At the PBEsol level, lanthanum iron phosphide (LaFe$_4$P$_{12}$) (space group No. 204) ((001) biaxial strain, ε = +2.25%) (remark: doubtful) shows a density of states within about 0.4 eV of the Fermi level of 0.300 states/eV per atom.
According to PBEsol, MoFeNi2 (space group Pmmm) (+2% biaxial strain in the (001) plane) has a density of states within about 0.4 eV of the Fermi level of 1.003 states/eV per atom, a largest spin moment on one atom of 2.279 μB, an energy relative to the unstrained cell of 13.01 meV/atom and a mean in-plane stress, positive in tension of 8.922 GPa.
According to r²SCAN, Nb3ReS4Se4 (space group P3m1) has a density of states within about 0.4 eV of the Fermi level of 0.644 states/eV per atom.
According to r²SCAN+D3(BJ), Cu9PrMg2 (space group P63/mmc) (remark: doubtful) has a density of states within about 0.4 eV of the Fermi level of 0.716 states/eV per atom and a spin polarisation near the Fermi level of -8.70 %.
At the r²SCAN level, vanadium tungsten germanide (VWGe$_4$) (space group No. 26) shows a density of states within about 0.4 eV of the Fermi level of 0.397 states/eV per atom.
At the PBEsol level, KNb$_4$O$_5$F (space group No. 123) shows a density of states within about 0.4 eV of the Fermi level of 0.236 states/eV per atom.
At the LDA level, hafnium zirconium molybdenum silicide (HfZrMo$_2$Si$_2$) (space group No. 26) ((001)-plane biaxial strain: +1.6%, cell clamped out of plane) shows a density of states within about 0.4 eV of the Fermi level of 0.504 states/eV per atom.
According to PBEsol, Ta$_3$Nb$_3$C$_4$N$_2$ (space group No. 6) has a density of states within about 0.4 eV of the Fermi level of 0.438 states/eV per atom.